| formula | symmetry | system | functional | result |
|---|---|---|---|---|
| InAl2P2As | - | slab cut parallel to the (100) plane, about 8 Å thick (on the ordered crystal's own axes), with Sb for the outermost As | HSE06 | ionization potential (IP) 5.3 eV |
| BaPt2In | R-3m | - | SevenNet-0 (machine-learned potential) | C44 13.24 GPa; isotropic Poisson ratio (VRH) 0.351; speed of sound (longitudinal, polycrystalline) 3.138 km/s; transverse sound velocity vt of the polycrystalline aggregate 1.504 km/s; elastic Debye temperature θD 169.8 K |
| MgTiTa | P4/nmm | (110) surface, 6.9 Å film | HSE06 | work function φ 4.0 eV |
| La4Co2PdAuC2 | I4/mmm | - | r²SCAN | elastic Debye temperature θD 262.9 K |
| SrCo2Sb2 | I4/mmm | (1 0 1) slab, 4.0 Å film | r²SCAN | work function φ 4.5 eV |
| RuIr2Si2 | P-3m1 | (11-20) surface, 11.9 Å film | r²SCAN | work function φ 4.9 eV |
| PtPd4Cu4 | I4/mmm | - | PBEsol | bulk elastic modulus 195 GPa |
| ordered Rb0.2Na0.8I | C2/m | neutral I-on-Na antisite defect (site 1 of 2), 30-atom cell, from the pure elements | r²SCAN | formation energy 3.2 eV |
| CoNi2Al2 | - | slab cut parallel to the (001) plane, about 7 Å thick (on the ordered crystal's own axes), with Cu for the outermost Ni | PBEsol | mean nearest-neighbour (NN) spacing 2.478 Å; vertical distance between the top and bottom atoms 6.010 Å; dNN between a substituted site and the rest of the film 2.513 Å |
| Pd3S | Cmcm | Mo substituting for Pd (10-fold site), 1 in 24 | r²SCAN | substitution energy 0.7 eV |
| ordered Ta0.5Nb1.5CN | P-6m2 | - | PET-OMat-S (machine-learned potential) | mean atomic volume 11 Å³ per atom |
| ZrRh5Al4 | P4/mmm | (1 1 0) slab, 8.4 Å film | PBEsol | density of states N(E) averaged over approximately EF ± 0.2 eV 0.556 states/eV per atom |